compound & symmetry & system & functional & remark & result \\
\hline
Sc3Zr3TaN8 & C2/m & - & r²SCAN, from the optical spectrum & - & free-carrier plasma frequency ω$_p$ 4.69 eV \\
SrCaAl2Nb2O10 & Pc & - & r2SCAN meta-GGA & - & E$_{form}$ -3.21 eV atom⁻¹ \\
HgSi3C3 & Pm-3n & - & r2SCAN meta-GGA & - & shear modulus μ 154 GPa; Young's modulus (Y) 358 GPa \\
LaPaO$_4$ & I4$_1$/amd & - & r2SCAN meta-GGA & - & calculated bandgap 3.28 eV \\
Sc$_3$C$_4$ & P4/m & - & r2SCAN meta-GGA & - & ρ$_{calc}$ 3.54 g/cm³; energy above the lowest-energy combination of other phases 49 meV atom⁻¹; cohesive energy 6.58 eV atom⁻¹; DOS at E$_F$ 0.19 per eV per atom \\
BeSi$_4$O$_9$ (010) surface & Cccm & - & r2SCAN meta-GGA & - & surface energy γ 0.71 J m⁻² \\
TaMo$_3$ (103) surface & Immm & - & r2SCAN meta-GGA & - & surface energy γ 3.33 J m⁻² \\
KTaSe$_2$ (0001) surface & P6$_3$/mmc & - & r²SCAN+rVV10 & may be polar & surface energy γ 1.06 J m⁻² \\
Sm$_3$Ni$_2$B$_2$N$_3$ & I4/mmm & - & r2SCAN meta-GGA & - & K$_0$ 178 GPa \\
As$_2$Te$_2$S & R-3m & - & r²SCAN+rVV10 & - & volume per atom 25.6 Å³/atom \\
LaNdO$_2$Te & I4mm & temperature: 300 & r2SCAN meta-GGA & - & c-axis phonon thermal conductivity κ$_{ph}$ at T = 300 K (Boltzmann transport equation, r²SCAN meta-GGA) 3.75 W/m·K; lattice thermal conductivity enhancement on isotopic purification at 300 K (r2SCAN) 2.3 % \\
RaIn4Te7 & Pc & - & r2SCAN meta-GGA & - & shear modulus μ 9 GPa; Young's modulus (Y) 23 GPa \\
Y9HgTaMo5O32 & P2 & - & DFT (PBEsol) & - & E$_{form}$ -2.85 eV atom⁻¹ \\
Cu$_3$Co$_4$AuO$_8$ & P-6m2 & - & r²SCAN+U & - & K$_0$ 205 GPa \\
CsTaW2N6 & I41/amd & - & r2SCAN meta-GGA & - & net spin moment 0.00 μB per atom \\
Ti$_3$Co$_2$Zn & Fd-3m & - & a learned potential, quasi-harmonic to first order, on a structure that the potential relaxed and DFT didn't & - & coefficient of linear thermal expansion parallel to c at 300 K (machine learning force field) 10.2 ppm/°C \\
Bi$_2$TiO$_5$ (010) surface & Cmc2$_1$ & - & r2SCAN meta-GGA & - & surface energy γ 0.67 J m⁻² \\
Cd6InSb4I3 & R3 & - & G0W0 with spin-orbit coupling & - & calculated bandgap 1.15 eV \\
Mg$_6$Cd$_2$SeS$_7$ (100) surface & P-4m2 & - & r2SCAN meta-GGA & - & surface energy γ 0.60 J m⁻² \\
TlBiTi$_2$O$_6$ & R3m & - & r2SCAN meta-GGA & - & E$_{form}$ -2.38 eV atom⁻¹ \\
BiTiWO$_6$ & F-43m & - & r2SCAN meta-GGA & - & ρ$_{calc}$ 7.69 g/cm³; energy above the lowest-energy combination of other phases 208 meV atom⁻¹; cohesive energy 5.76 eV atom⁻¹; DOS at E$_F$ 0.37 per eV per atom \\
BiSbS3 & C2/m & - & r2SCAN meta-GGA & - & volume per atom 27.4 Å³/atom \\
AgGaSi$_2$P$_4$ & I-4 & - & an optimally tuned hybrid (PBE-based, with a spin-orbit correction) & - & calculated E$_g$,dir − E$_g$,fund (OT hybrid functional) 0.07 eV \\
MnAl2O4 spinel & Fd-3m & temperature: 300, grain: 20 & Boltzmann equation in the hybrid HSE06 & without scattering by spins & average κ$_L$ at 300 K (HSE06, BTE) 19.04 W/m·K; κ$_L$ along the lowest-κ direction at 300 K (HSE06, BTE) 19.04 W/m·K; κ$_L$,max/κ$_L$,min at 300 K (HSE06, BTE) 1.00; directionally averaged HSE06 κ$_L$ at 300 K with 20 nm grains 6.5 W/m·K \\